DFT results

Q: What does r2SCAN meta-GGA give for Ca$_6$Pd$_2$SbAu$_3$ (Immm)?
A: The mean distance from Sb to its 8 nearest neighbours is 3.185 Å.